Compound & Space group & System & experiment & Method & Remark & Result \\
\hline
(1-10)-oriented Na2Ni3O5 surface & P-1, No. 2 & - & - & r²SCAN+U+rVV10 & - & surface energy γ 1.11 J/m² \\
Pu6HfO12 & R-3 & - & - & DFT (r2SCAN) & - & cell volume per atom 14.7 Å^3/atom \\
MnFe2Sn3 & Cmmm, No. 65 & - & - & DFT (r2SCAN) & - & equilibrium crystal shape (ECS) elongation 1.04; flatness of the crystal's equilibrium form 1.022; mean surface energy of the equilibrium morphology 1.05 J/m²; formation energy of a 5-nanometer particle 0.179 eV per atom; Wadell sphericity of the Wulff polyhedron 0.94 \\
Sr2MgWO6 & C2/m, No. 12 & - & Sr2MgWO6 (phase not stated): optical gap 3.6 eV (absorption onset, approximate) & hybrid DFT (HSE06) & - & calculated band gap Eg 4.48 eV \\
Ti(CO3)2 & P2_1/c, No. 14 & NSP calculation & - & DFT (r2SCAN) & - & density 2.67 g cm⁻³; E_coh per atom 6.08 eV per atom \\
K3In2Te4 & P-1, No. 2 & - & - & DFT (r2SCAN) & - & formation energy from the elements -0.91 eV per atom \\
Cu2ZnSnSe2S2 & Fmm2, No. 42 & - & - & r²SCAN+rVV10 & - & density 5.24 g cm⁻³; energy above the lowest-energy combination of other phases 23 meV per atom; E_coh per atom 3.63 eV per atom \\
Sc11W12SbO48 & P2/m, No. 10 & - & - & r²SCAN+U & - & shear modulus G 98 GPa; elastic modulus (E) 254 GPa \\
YPdSi & Pmmn, No. 59 & - & - & DFT (r2SCAN) & - & cell volume per atom 18.7 Å^3/atom \\
(100)-oriented CaMg8Hg3Se12 surface & P1, No. 1 & - & - & DFT (r2SCAN) & may be polar & surface energy γ 0.61 J/m² \\
In3AlP4 & P-43m & interstitial C & - & the study of a defect (r²SCAN, against HSE06's band edges) & - & defect formation energy (DFE) with EF at the center of the band gap, under defect-favoring growth conditions 4.23 eV; interstitial E_f at EF = Eg/2 (elemental chemical potential) 4.23 eV \\
CaRh6As4 & P-6m2, No. 187 & - & - & DFT (r2SCAN) & - & net spin moment 0.00 μB per atom \\
ZrCu2P2 & P-3m1 & - & - & DFT (r2SCAN) & - & cell volume per atom 15.4 Å^3/atom \\
Sr4Te3 & R-3m & - & - & vdW-DF3-opt2 & - & cell volume per atom 40.0 Å^3/atom \\
MgAl2S4 & P-3m1 & - & - & r²SCAN+rVV10 & - & net spin moment 0.00 μB per atom \\
(0001)-oriented Ba7CaPt8Te8O48 surface & P312, No. 149 & - & - & DFT (r2SCAN) & - & surface energy γ 0.90 J/m² \\
Sr2Mg2P3 & C2/m, No. 12 & - & - & r²SCAN+rVV10 & - & equilibrium crystal shape (ECS) elongation 1.01; flatness of the crystal's equilibrium form 1.107; area fraction of the dominant facet family in the Wulff shape 30 %; mean surface energy of the equilibrium morphology 0.85 J/m²; formation energy of a 5-nanometer particle -0.990 eV per atom; Wadell sphericity of the Wulff polyhedron 0.90 \\
(20-21)-oriented Zr2InC MAX phase surface & - & - & - & DFT (r2SCAN) & - & surface energy γ 1.84 J/m² \\
LuAlO3 & Pnma, No. 62 & - & - & hybrid DFT (HSE06) & - & net spin moment 0.00 μB per atom \\
Er4Pd3Cu & Im-3m, No. 229 & - & - & DFT (r2SCAN) & - & K0 98 GPa \\
Mg2CdTe3 & Cc, No. 9 & - & - & G0W0@r²SCAN & - & quasi-particle gap from single-shot GW 3.30 eV \\
Ba6Mn5O16 & Cmce, No. 64 & - & - & r²SCAN+rVV10 & - & shear modulus G 53 GPa; elastic modulus (E) 137 GPa \\
BaAg3Al5 & Cmcm, No. 63 & - & - & DFT (r2SCAN) & - & K0 71 GPa \\
HfZrRu2 & Fm-3m, No. 225 & - & - & r²SCAN, at 300 K with vibrations & - & r2SCAN volume at 300 K including vibrational effects 17.19 Å^3/atom \\
Y5Pd2Te2 & Cmce, No. 64 & - & - & r²SCAN+rVV10 & - & K0 68 GPa \\
β-Zn2V2O7 & C2/m & Ga on V's site & - & r²SCAN, against HSE06's band edges & - & EC − ED 2.49 eV; acceptor level above the VBM 1.09 eV; min(ET − EV, EC − ET) for the deepest defect level 1.23 eV \\
α-Cs2MoO4 & Pnma & - & - & DFT (r2SCAN) & - & net spin moment 0.00 μB per atom \\
MnCr2O8 & P-3 & - & - & r²SCAN+rVV10 & - & K0 31 GPa \\
(10-1)-oriented LaBi3Te6 surface & P2_1/m, No. 11 & - & - & r²SCAN+rVV10 & - & surface energy γ 0.31 J/m² \\
half-Heusler YNiBi & - & - & - & r²SCAN+rVV10 & - & cell volume per atom 22.1 Å^3/atom \\
MgO & - & - & band gap 7.7 eV (direct, optical), density 3.58 g/cm³ (Irtran 5) & PBE0 & - & calculated Eg^dir 7.30 eV; density 3.61 g cm⁻³; energy above the lowest-energy combination of other phases -1512 meV per atom \\
Zr8CN7 & Fm-3m, No. 225 & NSP calculation & - & DFT (r2SCAN) & - & cell volume per atom 12.2 Å^3/atom \\